DFT results

trigonal Ag1 Li3 Se8 Y4 in P-3m1
functional: mBEEF
remark: doubtful
conduction-band effective mass: 0.58 m₀

tetragonal In1 N2 Zr1 in P4/mmm
functional: r2SCAN
cell length a: 3.273 Å
c-axis length: 4.731 Å
mass per unit volume: 7.667 g/cm^3
average nearest-neighbour interatomic distance: 2.315 Å

trigonal Na1 S2 Ti1 in P-3m1
functional: r2SCAN-L
E_form: -1.54 eV per atom

InAl3BAs5 in R3m
functional: MACE-MPA-0 (machine-learned potential)
remark: without LO-TO splitting
top zone-centre optical mode: 463 cm^-1

tetragonal Mg1 Pb4 S1 Se4 in I4/m, +1% biaxial strain parallel to (001)
functional: GLLB-SC
conduction-band effective mass: 0.24 m₀

tetragonal Gd3 Si2 in P4/mbm
functional: rev-vdW-DF2+U
density of electronic states g(E) within roughly 0.2 eV on either side of the Fermi level: 0.811 states/eV per atom
spin polarization around the Fermi energy: 16.98 %
highest spin magnetic moment among all atomic sites: 7.069 μ_B

monoclinic Lu2 O6 Pt1 Zn1 in C2/m
functional: PBEsol
calculated energy band gap: 1.77 eV

tetragonal P1 Si1 Te2 Ti2 in P-4m2
functional: rVV10
density of electronic states g(E) within roughly 0.2 eV on either side of the Fermi level: 0.350 states/eV per atom
shear modulus (VRH average): 31.88 GPa
aggregate Young's modulus Y (VRH): 79.37 GPa
elastic constant C11: 161.4 GPa
elastic constant C12: 37.02 GPa
elastic constant C13: 21.05 GPa

tetragonal Ba1 Cl3 Rb1 in P4/mbm
functional: r2SCAN
calculated direct band gap: 5.227 eV

tetragonal Au2 Cu1 In1 in P4/mmm, at the lattice parameters of Ni2CuIn
functional: r2SCAN
average nearest-neighbour interatomic distance: 2.605 Å
⟨d⟩ from the Au site to its 12 NNs: 2.639 Å

rhombohedral B4 Nb1 Ti3 in R-3m
functional: PET-OMat-S (machine-learned potential)
volume: 11.8 A^3/atom

Mn2NiIn3 in P4/mmm
functional: LDA
density of electronic states g(E) within roughly 0.2 eV on either side of the Fermi level: 0.703 states/eV per atom
spin polarization around the Fermi energy: -24.88 %
highest spin magnetic moment among all atomic sites: 3.230 μ_B

tetragonal In3 Ru1 in P4_2/mnm
functional: HSE06
conduction-band effective mass: 0.64 m₀

rhombohedral Al7 Au2 Y3 in R-3m
functional: vdW-DF2
E_form: -0.58 eV per atom

tetragonal Cd1 Ga1 Ni4 Ti2 in P4/mmm
functional: r2SCAN
remark: without LO-TO splitting
top zone-centre optical mode: 282 cm^-1

trigonal C2 Nb3 Sn2 Ti1 in P3m1
functional: r2SCAN
elastic constant C33: 270.5 GPa
elastic constant C44: 102.3 GPa
ν_VRH: 0.271
isotropic aggregate VP: 5.936 km s⁻¹
shear sound speed (polycrystalline): 3.325 km s⁻¹
θD^el: 440.3 K

monoclinic Mg2 N3 Ta1 in C2/m
functional: SevenNet-0 (machine-learned potential)
shear modulus (VRH average): 81.00 GPa
aggregate Young's modulus Y (VRH): 211.2 GPa
ν_VRH: 0.304
isotropic aggregate VP: 6.402 km s⁻¹
shear sound speed (polycrystalline): 3.400 km s⁻¹
θD^el: 512.9 K

trigonal Cu2 S1 Sn1 Te2 in P3m1
functional: LDA
volume: 20.3 A^3/atom

orthorhombic Ce1 Cu1 Hf2 N4 in Cmcm, +2.4% biaxial strain parallel to (001)
functional: MACE-MPA-0 (machine-learned potential)
volume: 12.6 A^3/atom

LiScRhPt in F-43m, on the lattice of MgScRhPt
functional: PET-MAD-S 1.6 (machine-learned potential)
bulk elastic modulus: 87 GPa

tetragonal ordered Cs0.5K0.5HI2 in I422
functional: SCAN
calculated direct band gap: 4.307 eV

Zn2SiO4-V in Imma, -2.4% biaxial strain in the (100) plane
functional: r2SCAN
d_max from Si to its first coordination shell: 1.685 Å
out-of-plane strain normal to (100): 2.070 %

monoclinic Al1 Ca4 Ni4 in C2/m
functional: HSE06
E_form: -0.20 eV per atom

cubic Cu1 La1 O3 in Pm-3m
functional: WC
E_form: -2.07 eV per atom

CrIBr2 in C2, spins ferromagnetic
functional: HSE06
calculated energy band gap: 2.23 eV

orthorhombic ordered Ba3Hf0.5Ti1.5O7 in Amm2
functional: r2SCAN
volume: 14.6 A^3/atom

orthorhombic Mo3 Pt5 in Pmm2
functional: r2SCAN+D3(BJ)+SOC
density of electronic states g(E) within roughly 0.2 eV on either side of the Fermi level: 0.822 states/eV per atom

tetragonal Ga2 Ti3 in P4/mbm
functional: PET-OMAD-S (machine-learned potential)
elastic constant C44: 99.68 GPa
ν_VRH: 0.245
isotropic aggregate VP: 6.060 km s⁻¹
shear sound speed (polycrystalline): 3.523 km s⁻¹
θD^el: 462.2 K

hexagonal Mo1 Ni3 in P6_3/mmc
functional: optB88-vdW
density of electronic states g(E) within roughly 0.2 eV on either side of the Fermi level: 1.084 states/eV per atom
structural energy difference relative to the Pmmn form: 59.61 meV per atom

monoclinic Ni1 Pd2 Si8 Ti5 in Pm, +2% biaxial strain parallel to (001)
functional: r2SCAN
density of electronic states g(E) within roughly 0.4 eV on either side of the Fermi level: 0.437 states/eV per atom
strain energy Es: 7.591 meV per atom
average in-plane normal stress (+ tensile, − compressive): 4.350 GPa

Ag2CoSnS4 in I-4
functional: HSE06
conduction-band effective mass: 0.29 m₀

orthorhombic Co1 Cu1 Ir4 Ru2 in C222
functional: PBEsol
E_form: 0.10 eV per atom